Simulation summary

Within PBEsol, Pb3Zr2SnO9 [P4mm] is found to have a ρ_calc of 8.320 g/cm³, a mean nearest-neighbour (NN) spacing of 2.141 Å, an a of 4.122 Å, a unit-cell edge length c of 12.53 Å and a mean distance between the Zr site and its first-shell neighbors of 2.078 Å.
GaAl2N3 [Pmmn] was studied in PBEsol, where its ρ_calc equals 5.294 g/cm³, its mean nearest-neighbour (NN) spacing equals 2.033 Å, its a equals 2.904 Å, its lattice parameter b equals 4.102 Å, its unit-cell edge length c equals 8.728 Å and its mean Ga-site bond distance (CN = 6) equals 2.086 Å.